hydroxylated (-111) face of monoclinic-phase HfO2 bearing 2.3 terminal and 2.3 bridging OH groups per square nanometer, Hf atom (bonded to 4 O, and to 2 O of the surface) of intact adsorbed Hf(OMe)4, θ = 0.76 nm⁻² by r2SCAN+rVV10 (remark: a bond of the surface opens) → shortest bond length Hf-O 1.92 Å, longest bond length Hf-O 2.17 Å, shortest bond length Hf-O (to the surface) 2.06 Å, longest bond length Hf-O (to the surface) 2.15 Å, height above the adsorbate-free surface's top heavy atom 0.9 Å